DFT results

crystal & case & functional & remark & DH_298 (bond dissociation enthalpy) [kJ mol⁻¹] \\
\hline
gas-phase reaction Co(acac)(C4H6) → Co(acac) + butadiene & C4H6: butadiene, acac: acetylacetonato & CCSD(T)//PBE0-D3(BJ) & not checked against measurements; a ground state's spin is unsure; a large T1 diagnostic; the program warned about an electronic state & 253.9 \\